Calculated properties

* ordered SnS0.25Se0.25Te0.5 (space group No. 6): r2SCAN+rVV10 Sn–neighbour distance averaged over the 3 closest atoms 2.839 angstrom
* ordered SnS0.25Se0.75 (space group No. 6): rev-vdW-DF2 Sn–neighbour distance averaged over the 3 closest atoms 2.778 angstrom